First-principles data

[HSE03] CoCl2, sheet, +0.75% uniaxial strain along a shortest lattice vector: ionization potential = 7.67 eV
[GGA-PBE] WMo2S4TeSe, sheet, biaxial strain ε∥ = -3% (remark: doubtful): ionization potential = 4.81 eV
[LDA] MoSe2, sheet, +1% biaxial strain in its plane: ionization potential = 5.61 eV
[PW91] PbSe, sheet: ionization potential = 4.53 eV
[GGA-PBE] ZrSn2S6, sheet: ionization potential = 6.66 eV
[LDA] ZrBr2, sheet, lattice parameters set to ZrI2 values: ionization potential = 4.29 eV
[HSE] VSSe, sheet, biaxial strain ε∥ = +1% (remark: doubtful): ionization potential = 6.69 eV
[r²SCAN] Sb2Te3, sheet, biaxial strain ε∥ = -1%: ionization potential = 5.04 eV
[GGA-PBE] ScBiSb2Se2Te4, sheet, +3% uniaxial strain along the shortest lattice vector (remark: doubtful): ionization potential = 5.50 eV
[PBE+SOC] HfSe2, sheet, biaxial strain ε∥ = +1%: ionization potential = 5.33 eV
[RPBE+D3+SOC] SnSSe, sheet, biaxial strain ε∥ = +1% (remark: doubtful): ionization potential = 6.19 eV
[LAK] InSbSTe2, sheet (remark: doubtful): ionization potential = 5.83 eV
[WC] Bi2SeTe2, sheet (remark: doubtful): ionization potential = 5.94 eV
[rSCAN] WSSe, sheet (remark: doubtful): ionization potential = 5.29 eV
[GGA-PBEsol] WMoS2Te2, sheet, biaxial strain ε∥ = +2.4%: ionization potential = 5.21 eV
[GGA-PBEsol] Al5InTe3Se3, sheet, biaxial strain ε∥ = +1% (remark: doubtful): ionization potential = 5.38 eV
[GGA-PBE] AuI, sheet: ionization potential = 5.07 eV
[GGA-PBE] GaSe, sheet: ionization potential = 5.83 eV
[GGA-PBE] WSe2, sheet: ionization potential = 5.10 eV
[LDA] NbReS4, sheet: ionization potential = 5.97 eV
[LDA] SnGeS2Se2, sheet: ionization potential = 5.92 eV
[r²SCAN] Ga2SbPSe6, sheet (remark: doubtful): ionization potential = 5.42 eV
[HSE] MoTe2, sheet, biaxial strain ε∥ = +6%: ionization potential = 5.41 eV
[GGA-PBE] GeSSe, sheet, lattice parameters set to SnSSe values (remark: doubtful): ionization potential = 6.75 eV
[LDA] MoS2, sheet: ionization potential = 6.17 eV
[LDA] LiSbBr4, sheet: ionization potential = 6.77 eV
[GGA-PBEsol] GeS, sheet, +1% biaxial strain in its plane (remark: doubtful: it relaxed to a cell whose proportions differ from the given one's by over 8%): ionization potential = 4.73 eV
[LAK] SnS2, sheet: ionization potential = 7.36 eV
[GGA-PBE] VTeSe, sheet (remark: doubtful): ionization potential = 4.97 eV
[GGA-PBEsol] ZrSnN2Cl2, sheet: ionization potential = 7.01 eV
[GGA-PBEsol] In2Te3, sheet: ionization potential = 4.85 eV
[HSE] In3GaSe3S, sheet: ionization potential = 6.47 eV